Ru7CoAl8 [Cmmm] | vdW-DF-C09 | DOS within ~0.4 eV of E_F: 0.749 states/eV per atom
Au2Cu3Zn3 [Pmmm] | DFT (r2SCAN) | DOS within ~0.4 eV of E_F: 0.262 states/eV per atom
Sn2Ge5 [P1], neutral V_{Sn} defect (site 1 of 4), periodic cell with 28 atoms | DFT (PBEsol) | DOS within ~0.4 eV of E_F: 0.267 states/eV per atom
Co3Ni [I4/mmm], Zn_{Co} defect (site 2 of 2), 1 in every 24 substituted | r2SCAN+rVV10 | DOS within ~0.4 eV of E_F: 0.812 states/eV per atom | electron spin polarization in an energy window around E_F: -66.92 % | M_tot per cell: 47.39 μ_B | maximum spin magnetic moment on a single atom: 1.983 μ_B
La6SiP2S3 [C2/m], neutral V_{P} defect, periodic cell with 36 atoms | DFT (PBEsol) (remark: doubtful: it relaxed to a cell whose proportions differ from the given one's by over 8%) | DOS within ~0.4 eV of E_F: 0.446 states/eV per atom
Ta2Se [P4/nmm], Ag substituting for Ta (13-fold site), 1 in 16 | rVV10 | DOS within ~0.4 eV of E_F: 0.504 states/eV per atom
SrPt2Si [P6222] | DFT (r2SCAN) | DOS within ~0.4 eV of E_F: 0.352 states/eV per atom
MgZr2Ir3 [P4/mmm] | r2SCAN+rVV10 | DOS within ~0.4 eV of E_F: 0.478 states/eV per atom
Mo2FeB2 (molybdenum iron boride) [P4/mbm], Ru_{Fe} defect, 1 in every 6 substituted | MGGAC | DOS within ~0.4 eV of E_F: 0.465 states/eV per atom | electron spin polarization in an energy window around E_F: 4.49 % | M_tot per cell: 12.9 μ_B | maximum spin magnetic moment on a single atom: 2.369 μ_B
AgPdZnSi2 [C2] | DFT (r2SCAN) | DOS within ~0.4 eV of E_F: 0.261 states/eV per atom | VRH shear modulus G: 39.55 GPa | VRH-averaged elastic modulus E: 105.8 GPa | ν_VRH: 0.338 | polycrystalline longitudinal sound velocity: 4.934 km s⁻¹ | v_t (polycrystal): 2.444 km s⁻¹
L12 trinickel silicide | HISS+SOC | DOS within ~0.4 eV of E_F: 0.392 states/eV per atom
Ti2Ag [I4/mmm], Sb_{Ti} defect, 1 in every 18 substituted | r2SCAN+SOC | DOS within ~0.4 eV of E_F: 0.768 states/eV per atom
Sc4AgZn2In [R-3m], Mg substituting for Zn, 1 in 8 | DFT (r2SCAN) | DOS within ~0.4 eV of E_F: 0.762 states/eV per atom
Ta4CdC2As [Amm2] | optPBE-vdW | DOS within ~0.4 eV of E_F: 0.342 states/eV per atom
Sc3AsS2 [C2/m], Ge substituting for As, 1 in 5 | DFT (r2SCAN) | DOS within ~0.4 eV of E_F: 0.425 states/eV per atom
TiRhP [P31m] | WC | DOS within ~0.4 eV of E_F: 0.684 states/eV per atom